Q: What does HSE06 give for PbPdF4 in I4/mcm?
A: The calculated minimum direct energy gap is 3.34 eV.

Task: estimate the r²SCAN result for LiTbMgHg4 in P4/nmm.
Answer: average volume per atom 21.3 Å^3/atom

Q: What does G0W0 with the Wannier-Mott model (from r2SCAN) give for I6BrCl in P1?
A: The energy of the lowest-lying direct excitonic state at the G₀W₀+BSE level is 2.18 eV.

Q: What does r²SCAN give for ZrIrPtCu in Pmmm?
A: The crystal density is 14.70 g/cc, the energy relative to competing phases is 12 meV atom⁻¹, the cohesive energy per atom is 6.35 eV per atom and the D(EF) is 0.21 per eV per atom.

Task: estimate the r²SCAN result for ReAlSi in P4/nmm.
Answer: crystal density 9.89 g/cc, energy relative to competing phases -126 meV atom⁻¹ and cohesive energy per atom 5.79 eV per atom

Task: estimate the r²SCAN result for LuF3 in Pnma.
Answer: rigidity modulus 45 GPa and E-modulus 113 GPa

Q: What does r²SCAN give for Ba2ZnO2Cl2 in I4/mmm?
A: The rigidity modulus is 28 GPa and the E-modulus is 72 GPa.

Q: What does r2SCAN+D3 give for LaSeCl in Pnma?
A: The crystal density is 5.60 g/cc and the energy relative to competing phases is -22 meV atom⁻¹.

Task: estimate the r2SCAN+rVV10 result for SiC2F5 in P-1.
Answer: calculated minimum direct energy gap 0.71 eV

Task: estimate the PBE0 result for Ca6Zr5TiF36 in P-3m1.
Answer: net spin moment 0.00 μ_B/atom

Q: What does r2SCAN+U give for Mn5F16 in P-1?
A: The highest magnetic moment on any atom is 4.15 μB, the saturation magnetisation μ_0M_s is 0.81 T and the min(E_non-FM) − EFM is 3 meV per magnetic atom.

Task: estimate the r2SCAN+rVV10 result for Rb2MoO2S2 in C2/c.
Answer: rigidity modulus 9 GPa and E-modulus 23 GPa

Task: estimate the r2SCAN+rVV10 result for CaGdAgS3 in C2/m.
Answer: calculated minimum direct energy gap 0.93 eV

Task: estimate the r2SCAN+rVV10 result for BAsTe3 in R3c.
Answer: E_f 0.26 eV per atom

Task: estimate the r2SCAN+rVV10 result for Mn6P2Se3 in R3m.
Answer: energy gain of the most stable spin configuration, collinear or otherwise, over ferromagnetic alignment 231 meV per magnetic atom

Task: estimate the r²SCAN result for MoGa4 in F-43m.
Answer: net spin moment 0.00 μ_B/atom

Q: What does PBE give for Lu3O4Br in Cmcm?
A: The crystal density is 9.12 g/cc, the energy relative to competing phases is 68 meV atom⁻¹ and the cohesive energy per atom is 6.49 eV per atom.

Task: estimate the r²SCAN result for NaAuO in I4/mmm.
Answer: calculated minimum direct energy gap 2.02 eV

Task: estimate the r²SCAN result for AgPtF6 in Cmcm.
Answer: average volume per atom 14.2 Å^3/atom

Task: estimate the r²SCAN result for Li2TlBr2Cl in P-4m2.
Answer: average volume per atom 25.8 Å^3/atom

Q: What does r²SCAN give for LuPtIn2 in Cmcm?
A: The average volume per atom is 21.4 Å^3/atom.

Task: estimate the vdW-DF-cx result for SmOF (samarium oxyfluoride) in P63mc.
Answer: E_f -3.77 eV per atom

Q: What does r2SCAN+rVV10 give for GeAsSe in Pnna?
A: The crystal density is 4.88 g/cc, the energy relative to competing phases is -23 meV atom⁻¹ and the cohesive energy per atom is 3.48 eV per atom.
When it is measured, the density is 5.03 g/cm³ (X-ray density, X-ray diffraction).

Q: What does r2SCAN with spin-orbit coupling in second variation give for inverse trirutile Cr2WO6 in P42/mnm?
A: The r2SCAN magnetic anisotropy constant K is 0.07 MJ/m³, the magnetocrystalline anisotropy energy per magnetic atom (r2SCAN) is 0.021 meV and the orbital magnetic moment of the most magnetic atom (r2SCAN) is -0.030 μB.

Task: estimate the r2SCAN+U+rVV10 result for TlMnCl3 (thallium manganese chloride) in Pnma.
Answer: E_f -1.48 eV per atom

Task: estimate the r²SCAN result for NaPt4Bi in F-43m.
Answer: E_f -0.26 eV per atom

Q: What does r2SCAN+rVV10 give for CsTiI3 in P63/mmc?
A: The E_f is -1.31 eV per atom.

Q: What does r²SCAN give for ThMn12-type YFe12?
A: The E_f is 0.03 eV per atom.

Task: estimate the r²SCAN result for CuFe3O6 in P21.
Answer: E_f -1.37 eV per atom

Task: estimate the LDA result for AcPtAl in P4/nmm (compare: elements).
Answer: band gap calculated within the local density approximation 0.00 eV

Task: estimate the r²SCAN result for SrV3S6 in C2/m.
Answer: average volume per atom 21.5 Å^3/atom

Task: estimate the G0W0 from HSE06 result for InCl (indium(I) chloride) in Fm-3m (start: HSE06).
Answer: min. Eg^dir (G0W0, HSE06 start) 2.84 eV and excess of the smallest direct quasiparticle bandgap over the fundamental one in one-shot GW from HSE06 0.00 eV